[r²SCAN] Sc2Rh5B2As [P4/mbm]: formation energy = -0.88 eV/atom
[r²SCAN] ZrTiZn2 [P4/mmm]: formation energy = -0.27 eV/atom
[r²SCAN+rVV10] Ba3Ce2ThAs6 [C2/m]: formation energy = -1.52 eV/atom
[r²SCAN] B27 iron monoboride: formation energy = -0.25 eV/atom [measured: formation enthalpy = -71.13 kJ/mol (298 K)]
[r²SCAN+rVV10] FrKAt2 [R-3m]: formation energy = -1.49 eV/atom
[r²SCAN+rVV10] Rb4BeAs2 [R-3m]: formation energy = -0.53 eV/atom
[r²SCAN] Ca2Co6P5 [I4/mmm]: formation energy = -0.74 eV/atom
[r²SCAN] SrNiIrSn2 [P4/nmm]: formation energy = -0.46 eV/atom
[r²SCAN+rVV10] K2TlBiCl6 [R3]: formation energy = -1.66 eV/atom
[r²SCAN+U] Cu3FeO6 [Cmmm]: formation energy = -0.76 eV/atom
[r²SCAN] BaPd2H4 [I41/a]: formation energy = -0.39 eV/atom
[r²SCAN] MnFe6B2 [Immm]: formation energy = -0.04 eV/atom
[r²SCAN] NiCu3 [I4/mmm]: formation energy = 0.02 eV/atom
[r²SCAN+rVV10] MgSnSb2 [I-42d]: formation energy = -0.19 eV/atom
[r²SCAN] Ca2Au4Ga3Ge [P-4m2]: formation energy = -0.56 eV/atom
[r²SCAN] ScNbO4 (scandium niobate) [I41/a]: formation energy = -3.33 eV/atom
[r²SCAN] Ti8IrAl2 [Immm]: formation energy = -0.35 eV/atom
[r²SCAN] Zr3Pt4 [R-3]: formation energy = -1.16 eV/atom
[r²SCAN+U] MnSnO3 (manganese metastannate) [R-3c]: formation energy = -1.93 eV/atom
[r²SCAN] Co2ZrAl [Fm-3m]: formation energy = -0.51 eV/atom
[r²SCAN] Sc2MnIr3Si4 [P-4m2]: formation energy = -0.91 eV/atom
[r²SCAN] Sc2RhB6 [Pbam]: formation energy = -0.79 eV/atom
[r²SCAN] ordered Ba2Sn0.5Ge0.5 [C2/c]: formation energy = -0.62 eV/atom
[r²SCAN] K3AmF7 [Cm]: formation energy = -3.31 eV/atom
[r²SCAN+U] KVHBP2O9 [P-1]: formation energy = -2.48 eV/atom
[r²SCAN] AlP2O6F [C2/c]: formation energy = -2.64 eV/atom
[r²SCAN] Sr2NiIrIn4 [Amm2]: formation energy = -0.47 eV/atom
[r²SCAN+U] BaVAs2O8 [P21/c]: formation energy = -2.13 eV/atom
[r²SCAN+rVV10] CoSI [C2/m]: formation energy = -0.28 eV/atom
[r²SCAN] Cs2CeW3O12 [R-3m]: formation energy = -2.57 eV/atom
[r²SCAN] La3Mg3Pt2Cu [P-62m]: formation energy = -0.71 eV/atom
[r²SCAN] Cu3SF2 [Imm2]: formation energy = -0.93 eV/atom